DFT results

## GaEt3 adsorbed on amorphous SiO2 with 4.1 Si-CH3 per nm², associative (non-dissociative) adsorption at 0.69 nm⁻²
RPBE-D3//r2SCAN+rVV10 results
remark: not checked against measurements; one small patch, and a learned potential made the glass
adsorption energy, defined as E(adsorbate/surface) − E(surface) − E(free adsorbate): -0.69 eV

## InGaZnO₄ in the amorphous state, In atom (neighbours O at 2.09, 2.13, 2.17 and 2.20 Å; nearest metal In at 3.14 Å; 2.19 Å from the defect) with the most spin in its sphere at an O vacancy (charge +1; the missing O was bonded to 2 In, 1 Ga and 1 Zn; nearest metals In at 2.1 Å, In at 2.2 Å, Ga at 2.4 Å, Zn at 2.5 Å and In at 3.2 Å)
LAK on r2SCAN geometries results
remark: not checked against measurements; a learned potential made the glass; the isotropic part lacks core polarization; this form is never the stable one in HSE06
Fermi contact term for ¹¹⁵In: 2470 MHz
principal hyperfine parameter A_ii of ¹¹⁵In (smallest in magnitude): 2405 MHz
middle eigenvalue of the In-115 hyperfine matrix (ordered by magnitude): 2410 MHz
¹¹⁵In HFCC (largest-magnitude principal component): 2595 MHz

## surface-hydroxylated m-HfO₂(1̄11) (2.3 OH_t and 2.3 OH_br per nm²), adsorbed product of the step OH* + aniline → NHPh* + H2O, 0.76 nm⁻² coverage
r2SCAN on r2SCAN+rVV10 geometries results
remark: the product may have lower forms
E_vac(with adsorbate) − E_vac(without adsorbate): -0.20 eV

## atomic N adsorbed on Ru(0001) precovered with 7.9 F per nm², 1.02 nm² cell
rev-vdW-DF2 results
remark: this method missed its lab check on clean surfaces
ΔE_form (ref. NH₃(g) and H₂(g)): 0.13 eV
change in E_ads with respect to the pristine surface (positive = less strongly bound): 0.50 eV

## Si(111), with one H on each top Si atom, etch step (*Si)SiBr3 → *SiBr + SiBr2(g) (SiBr2 leaving), 1.15 nm² cell
HSE06-D3(BJ)//r2SCAN+rVV10 results
remark: r2SCAN+rVV10 missed its lab check on barriers
activation energy E_a: 1.73 eV
reverse activation energy from the adsorbed products: 0.24 eV
largest cumulative energy rise from any state to a later one on the reaction and desorption pathway: 2.01 eV